O substituting for one Si atom at a depth of 2.5 Å in Si-terminated tetragonal WSi₂(112) / BEEF-vdW on rescaled rev-vdW-DF2 geometries (remark: the same calculation in rev-vdW-DF2 missed its lab check on pure metals; metastable, as a structure with a displaced host atom lies over 1 eV lower) / substitutional formation energy E_f (μ_O from gaseous H₂O minus H₂, μ_Si from bulk solid Si): 3.28 eV / segregation energy relative to the equivalent site 4.4 Å below the surface (negative if this site is favored): -0.30 eV
gaseous WCl5(OtBu) / PBE0-D3(BJ) / dipole moment μ: 5.66 D / HOMO eigenvalue: -8.54 eV / theoretical HOMO–LUMO gap: 3.93 eV / ZPVE: 349.1 kJ mol⁻¹ / standard molar entropy at 298 K: 541 J/(mol K) / strongest infrared absorption peak, harmonic wavenumber: 1040 cm^-1
hcp Ru(0001) / C40 NbSi2(0001) junction, ordered bottom → top, 3:1 lateral supercell, strained ≤1.2%, close-packed directions in parallel / r2SCAN (remark: an idealized interface; a lower structure may exist) / interface interlayer spacing, Ru below, NbSi₂ above: 2.12 Å / shortest Ru-Si distance between the lower Ru and the upper NbSi₂: 2.36 Å / shortest Ru-Nb distance between the lower Ru and the upper NbSi₂: 2.68 Å
(0001) face of ruthenium with 0.25 monolayer of atomic oxygen in a (2×2) superstructure on threefold hcp sites, reaction NH3 → NH2* + H* (dissociative adsorption), 1.01 nm² supercell / r2SCAN+rVV10 / QTAIM (Bader) charge of the reacting Ru atom at the transition state: 0.27 e / QTAIM (Bader) charge of the reacting O atom at the transition state: -1.16 e / QTAIM (Bader) charge of the reacting N atom at the transition state: -1.11 e / QTAIM (Bader) charge of the reacting H atom at the transition state: 0.62 e
gas-phase dissociative ionization e⁻ + In(O)Me → InMe⁺ + O + 2 e⁻ / CCSD(T)//ωB97X-D3(BJ) (remark: not checked against measurements) / 0 K thermochemical threshold energy: 10.87 eV
pristine Si(100) with tilted dimers in a p(2×2) arrangement, reaction Ge2H6 → GeH2(GeH3)* + H*, in-plane cell area 1.18 nm², pressure of the gas 10 Pa / transition-state theory on optB88-vdW//r2SCAN+rVV10 (remark: r2SCAN+rVV10 missed its lab check on sticking probabilities; a lower path may exist; with estimated vibrations) / log10 of the net rate per site in s⁻¹ at 150 °C, ignoring competing reactions: 4.3 / log10 of the net rate per site in s⁻¹ at 250 °C, ignoring competing reactions: 4.3 / log10 of the net rate per site in s⁻¹ at 350 °C, ignoring competing reactions: 4.2 / log10 of the net rate per site in s⁻¹ at 450 °C, ignoring competing reactions: 4.0
a stack of α-In2Se3 (fourfold side down), α-In2Se3 (fourfold side down) and α-In2Se3 (fourfold side up) (bottom to top) in AbBcA BaAcB AcBbA stacking, sites lettered from the bottom, anions in capitals / rev-vdW-DF2 with spin-orbit coupling (remark: not checked against measurements; rough, as the gap is nearly or fully closed) / valence-band maximum (VBM) energy referenced to the upper vacuum level, at a fraction 0.38 of the path from Γ to K: -5.164 eV / projected weight of the highest-energy valence band state on layer 1 from the bottom: 0.00 % / projected weight of the highest-energy valence band state on layer 2 from the bottom: 57 % / projected weight of the highest-energy valence band state on layer 3 from the bottom: 43 % / EC − E_vac,top at 0.04 of the Γ→K path: -5.210 eV / fraction of the CBM probability density in layer 1 from the bottom: 15 %
α-cristobalite SiO₂(101) surface with a single-silanol density of 4.9 nm⁻², reaction O-H* + RuCpEt(CO)2 → O-Ru(C5H5)(CO)2* + C2H6 (first ligand exchange), 1.63 nm² supercell / transition-state theory on r2SCAN+rVV10 (remark: this method missed its lab check on barriers) / log10 of the surface reaction rate constant in s⁻¹, starting from the adsorbed state, at 100 °C: -3.2 / log10 of the surface reaction rate constant in s⁻¹, starting from the adsorbed state, at 200 °C: 0.2 / log10 of the surface reaction rate constant in s⁻¹, starting from the adsorbed state, at 300 °C: 2.4 / log10 of the surface reaction rate constant in s⁻¹, starting from the adsorbed state, at 400 °C: 3.9
reaction C₂H₅* + O* → CH₃CH* + OH* on the Rh(111) surface / harmonic transition-state theory on optB88-vdW//rev-vdW-DF2 (remark: the same calculation in rev-vdW-DF2 missed its lab check on barriers) / log10 of the forward rate constant in s⁻¹ at 200 °C, per site at unit coverages: -0.9 / log10 of the forward rate constant in s⁻¹ at 300 °C, per site at unit coverages: 1.5 / log10 of the forward rate constant in s⁻¹ at 400 °C, per site at unit coverages: 3.2 / log₁₀(k_−1/s⁻¹), reverse step, per site with θ = 1 for each reacting adsorbate, T = 300 °C: 1.8
CoAl [Pm3̄m, cubic], isolated 2.4 nm thick (110) slab, 12-layer slab / r2SCAN on rescaled PBEsol geometries (remark: this method missed its lab check on elements' work functions) / WF: 4.90 eV
a-InGaZnO (In:Ga:Zn = 5:1:3), O atom (bonded to 2 Ga and 1 Zn; 3.09 Å from the defect) at an O vacancy holding one H (charge -1; as H on metal; the missing O was bonded to 1 Ga and 2 Zn; nearest metals Zn at 2.0 Å, Zn at 2.0 Å, Ga at 2.1 Å, In at 2.6 Å and Ga at 3.3 Å) / LAK on r2SCAN geometries (remark: such values missed their lab check; a learned potential made the glass; metals trap two of the electrons, and in HSE06 such forms are almost never as stable as charge +1) / ¹⁷O quadrupole coupling constant (C_Q): 5.46 MHz
the gas-phase dissociative ionization e⁻ + GeH2(NH2)2 → GeH(NH2)2 + H⁺ + 2 e⁻ / ωB97M-V//ωB97X-D3(BJ) (remark: not checked against measurements) / 0 K thermochemical threshold energy: 16.87 eV
an O vacancy holding two H in amorphous In-Zn oxide (In:Zn = 1:3), mean over sites / HISS (remark: a learned potential made the glass; not checked against measurements) / ΔEr per H, empty vacancy (charge 0) + H₂(g) → filled vacancy (charge 0), Fermi level at the conduction-band minimum, negative = exothermic: 0.06 eV / ΔEr per H, empty vacancy (charge +2) + H₂(g) → filled vacancy (charge 0), Fermi level at the conduction-band minimum, negative = exothermic: 0.08 eV
β-Si3N4 [P63/m], C on N's site next to P on Si's site, charge +1, spin 1/2, on the N site with 3 Si at a mean 1.73 Å, about Cs symmetry, nucleus: Si with 4 N at 1.73 to 1.75 Å, 3.4 Å from the atom with the most spin, mean of 2 alike / r2SCAN on HSE06 geometries / local spin population from Voronoi analysis: 0.000 electrons
surface dissociation step TiI₄* + * → TiI₃* + I* on N/Ti-terminated TiN(100) / rev-vdW-DF2 (remark: this method missed its lab check; DFT didn't follow the whole path) / transition-state energy referenced to the vapour-phase reactant: -1.90 eV
gaseous NFBr2, name: dibromofluoroamine / binary-encounter-Bethe (BEB) theory on Hartree-Fock orbitals with an ωB97M-V threshold (remark: not checked against measurements) / electron-impact total ionization cross section (TICS) at 100 eV: 9.56 Å² / electron-impact total ionization cross section (TICS) at 200 eV: 7.66 Å² / electron-impact total ionization cross section (TICS) at 500 eV: 4.55 Å² / electron-impact total ionization cross section (TICS) at 1000 eV: 2.77 Å²